Computed values

isolated slab with 6 metal-atom layers built from bulk ferroelectric Pca21 ZrO2 in the (100) orientation, polar axis c, 1×2 cell, bare, doped with 2 Y for Zr and 1 O vacancy per 51 Å² cell, dopants in the outermost cation layer | PBEsol on r2SCAN+rVV10 geometries (remark: not checked against measurements; the doped film is only metastable) | energy to dissolve bixbyite Y2O3 in the host and precipitate monoclinic ZrO2 0.165 eV per Y | E_vac offset change vs. undoped film (dopant-side face − far face) -0.90 eV
single Li atom on unsupported pristine trigonal-prismatic (1H) monolayer MoS2 at 2% equibiaxial tensile strain | r2SCAN+rVV10 (remark: not checked against measurements; the saddle is unconfirmed; assumes that the spin changes freely) | through-sheet diffusion barrier from where the atom lands 3.84 eV
N on O's site in amorphous In-Ga-Zn oxide (In:Ga:Zn = 4:1:1), at an O site originally bonded to Ga at 1.98 Å, In at 2.11 Å, In at 2.23 Å, In at 2.43 Å, Fermi level at the conduction band minimum, against ½N2 and ½O2 | HSE06 (relaxed in HSE06) (remark: a learned potential made the glass; not checked against measurements, and a related check on crystals missed; one site in one model) | formation energy in charge state +1 5.67 eV | formation energy in charge state 0 5.11 eV | formation energy in charge state -1 4.37 eV
underdense amorphous InGaZnO4 of density 5.24 g/cm³, In atom (neighbours O at 2.06, 2.10, 2.13, 2.18 and 2.29 Å; H at 2.18 Å; nearest metal Zn at 3.16 Å; 2.18 Å from the defect) at interstitial H (charge 0; as H on metal; nearest metals Zn at 1.7 Å, In at 2.2 Å, Zn at 2.5 Å, Ga at 2.8 Å and In at 3.1 Å) | HSE06 on r2SCAN geometries (remark: a learned potential made the glass; the structure isn't a minimum in HSE06; this method's Ga and In couplings were 30 to 70% too small in two measured radicals; the isotropic part lacks core polarization; this form is never the stable one in HSE06) | A_iso(¹¹⁵In) -144 MHz | principal hyperfine parameter Aii of ¹¹⁵In (smallest in magnitude) -125 MHz | middle eigenvalue of the In-115 hyperfine matrix (ordered by magnitude) -151 MHz | principal value of A(¹¹⁵In) with the largest magnitude -155 MHz
bare Cu(111), reaction SiH(NMe2)3 → Si(NMe2)3* + H* (SiH(NMe2)3 = tris(dimethylamino)silane), 0.88 nm² cell | r2SCAN+rVV10 | atoms-in-molecules (AIM) charge of the reacting Cu atom at the transition state -0.01 e | atoms-in-molecules (AIM) charge of the reacting Si atom at the transition state 2.84 e | atoms-in-molecules (AIM) charge of the reacting H atom at the transition state -0.55 e
cleavage of the Si–Si bond in the Si cluster model Si(SiH3)(OH)2-SiH3 by aqueous HF2⁻, 3 further explicit waters, etchant at 1 mol/L, associative path | ωB97M-V/C-PCM//B3LYP-D4 (remark: this method missed its lab check) | overall free-energy barrier ΔG‡ (25 °C, largest climb from the reactants or any earlier minimum) 44.7 kJ/mol | log10(k_Eyring/s⁻¹) per bond at 25 °C with 1 mol/L etchant 5.0
gas-phase dissociation SiMe2(NMe2)2 → SiMe2(NMe2) + NMe2 | CCSD(T)//ωB97X-D3(BJ) (remark: not checked against measurements) | BDE(0 K) 4.16 eV
CF3COOH adsorbed on the α-cristobalite SiO2 (101) surface (4.9 single silanols nm⁻²), coverage 0.61 per nm², intact | r2SCAN+rVV10 (remark: this method missed its lab check) | adsorbate binding energy Eb (more negative = stronger binding) -0.92 eV
fluorinated bixbyite Y2O3(111) surface with 3.1 bridging F/nm², etch step *YF2 + HCl(g) → *YF2-Cl + H (on 1 O) (HCl splitting its H-Cl bond), 1.94 nm² cell | HSE06-D3(BJ)//r2SCAN+rVV10 | calculated band gap of the thin slab before the reaction step, including surface states 5.15 eV | slab valence band maximum (VBM) including surface states, relative to vacuum, before reaction -6.79 eV | slab conduction band minimum (CBM) including surface states, relative to vacuum, before reaction -1.63 eV | calculated bandgap of the thin slab with surface states in the adsorbed-product configuration 5.17 eV
*CH2OH → *CHOH + *H on the Al/Ir-terminated IrAl(110) facet | rev-vdW-DF2 (remark: this method missed its lab check) | reaction barrier measured from the adsorbed reactant 0.61 eV
dissociation of adsorbed MoONCl into adsorbed MoON and Cl on Mo/N-terminated β-Mo2N(001) | rev-vdW-DF2 | stretched Mo-Cl bond length in the TS geometry (bond breaking) 3.76 Å | ν‡ (magnitude of the imaginary frequency, fixed slab) 45 1/cm | net charge on the adsorbate at the saddle point (Bader partitioning) -1.64 e | ZPVE correction to the forward barrier height -0.02 eV
CoSi2 (space group Fm-3m), interstitial Ru | PBEsol + defect scattering theory (remark: not checked against measurements) | dilute-limit defect resistivity per at.% 9.60 μΩ cm per at.%
Al at the coincidence interface of Rh(111) with Al-terminated α-Al2O3(0001), one solute atom per 0.75 nm², matched at 3:1 surface cells, rotated by 30°, Al2O3 strained by -2.2% and -2.2% | DFT (r2SCAN) (remark: not checked against measurements; an idealized interface, with no sites tried inside the Al2O3; the cell's two interfaces act on each other across the thin layer; the host has moments that may be an artifact) | minimum segregation energy over all sites, relative to a substitutional site in bulk Rh (negative if bound) -0.39 eV
gas-phase ion-pair formation e⁻ + Nb(NtBu)(OH)2 → Nb(NtBu)(OH)⁺ + OH⁻ + e⁻ | r2SCAN-D4//ωB97X-D3(BJ) (remark: not checked against measurements) | thermochemical threshold at 0 K 9.88 eV
a-GaZnO (Ga:Zn = 5:1), O atom (bonded to 3 Ga; 2.98 Å from the defect) at an O vacancy holding two H (charge +2; as one H on metal and a hydroxyl; the missing O was bonded to 2 Ga and 2 Zn; nearest metals Ga at 1.8 Å, Zn at 2.2 Å, Ga at 2.3 Å, Zn at 2.5 Å and Ga at 3.2 Å) | LAK on r2SCAN geometries (remark: such values missed their lab check; a learned potential made the glass; the sign means little, as η is near 1) | ¹⁷O quadrupole coupling constant (C_Q) 4.92 MHz
clean InP(110) surface after uptake of 10.9 F atoms/nm², removal of one surface atom as PF3(g), 1.47 nm² cell | r2SCAN+rVV10 (remark: not checked against measurements; a rebuilt layer, which a real surface needn't reach; an upper bound) | removal energy at the easiest site found, with any ligands taken from the surface 1.77 eV
CoSi (space group P2_13, no. 198), cobalt-site vacancy | DFT (r2SCAN) (remark: this method missed its lab check on diffusion in compounds) | effective E_f of the defect in stoichiometric material at 300 °C 1.10 eV
two-atom system of uncharged Si and Pd in free space, lowest electronic state found, classical scattering by the repulsive part of the potential, by centre-of-mass energy | scalar-relativistic ωB97M-V (remark: not checked against measurements) | cross section for momentum transfer at an energy of 100 eV 3.61 Å² | cross section for momentum transfer at an energy of 300 eV 2.27 Å² | cross section for momentum transfer at an energy of 1000 eV 1.15 Å² | cross section for momentum transfer at an energy of 3000 eV 0.553 Å²
a free-standing (001) film of 6 cation layers cut from polar orthorhombic (Pca21) Hf0.5Zr0.5O2, polar axis c, Hf and Zr in alternate planes, with 1 × (O²⁻ added on the positive face and O²⁻ taken off on the negative face) per 26 Å² cell, faces named by its polarization as cut | HSE06 on r2SCAN+rVV10 geometries (remark: not checked against measurements; the film left that phase as it relaxed, and what it became depends on the search; rough, as the bare film leaves this phase) | E(film with charges on its faces) − E(bare film), per charge pair -0.350 eV
amorphous phase of In-Ga-Zn-O with 1:3:2 cation stoichiometry, O atom (neighbours Ga at 1.85 Å (which has 4 O), Ga at 1.87 Å (4 O), Zn at 2.02 Å (4 O)), defect-free, quenched sample 1, rearranged to a lower form, 1 eV broadening, energy scale calibrated to ZnO's measured peak | r2SCAN with half a core hole (remark: not checked against measurements; a learned potential made the glass) | X-ray absorption cross-section σ at O K-edge peak 1 of 2 1.52 Mb | X-ray absorption cross-section σ at the 2nd of 2 O K-edge peaks 0.49 Mb
m-ZrO2 (space group P21/c) with substitutional Al at 6.25% and Ce at 3.12% of cation sites plus charge-compensating vacancies at 1.56% of O sites, stress-free, one quasi-random Zr29Al2CeO63 cell | DFT-LDA (remark: not checked against measurements) | total energy difference with respect to the polar Pca2_1 polymorph -30.1 meV per formula unit
O vacancy with added F near the amorphous SiO2/amorphous InGaZnO4 interface, 1.3 Å into the amorphous InGaZnO4 from interface 1 | hybrid DFT (HSE06) (remark: one site in one model; shallow levels aren't counted) | q for E_VBM ≤ EF ≤ E_CBM in a-InGaZnO4 1 e
amorphous phase of In-Ga-Zn-O with 2:1:1 cation stoichiometry, O atom (bonded to 1 In, 1 Ga and 2 Zn; 3.05 Å from the defect) at an O vacancy holding one H (charge +1; as H on metal; the missing O was bonded to 2 In and 2 Zn; nearest metals Zn at 2.0 Å, In at 2.2 Å, In at 2.2 Å, Zn at 2.5 Å and Zn at 3.5 Å) | DFT (r2SCAN) (remark: not checked against measurements; a learned potential made the glass; without the cell's charged background, about 0.2 eV higher per unit of positive charge; with the core hole its sign may differ) | O 1s BE shift (initial state only) vs. mean O BE of the defect-free film -0.07 eV | initial-state chemical shift of the O 1s XPS binding energy from the same atom's defect-free value 0.12 eV
NH2- and NH-containing a-Si3N4 in a rearranged atomic configuration, one impact of a neutral 25 eV Ar atom, incident along the normal, on a line that passes 1.12 Å from N 4.2 Å below the top and 0.41 Å from Si 5.2 Å below the top, slab at 0 K, depths below the host's highest atom, negative above it | r2SCAN molecular dynamics (remark: the total energy wasn't well conserved; one trajectory, not a mean; a learned potential made the glass) | potential energy gained by the system at time 274.4 fs 5.64 eV